Computed values

Calculations on Kr (Fm-3m, No. 225) with PET-OMat-S+D3(BJ) (machine-learned potential) yield a compression modulus of 4 GPa. Measurements on Kr (solid, Fm-3m) find a bulk modulus of 3.44 GPa.
With SevenNet-l3i5 (machine-learned potential), we obtain for ScBi2O4Cl (P4/mmm, No. 123) a Hill-averaged shear modulus G_H of 34.21 GPa, an isotropic Young's modulus in the Voigt–Reuss–Hill (VRH) scheme of 89.10 GPa, an elastic tensor component C11 of 171.2 GPa, an elastic tensor component C12 of 100.1 GPa, an elastic tensor component C13 of 33.78 GPa and an elastic tensor component C33 of 80.53 GPa.
Calculations on Au5FCl4 (I4/mmm, No. 139) with DFT-r2SCAN yield a reciprocal of the direction-averaged inverse hole effective mass of 1.774 m0.
With DFT-HSE06, we obtain for MAX-phase Nb2GaC (+0.8% uniaxial strain along [11-20]) a cell volume per atom of 14.3 Å³/atom.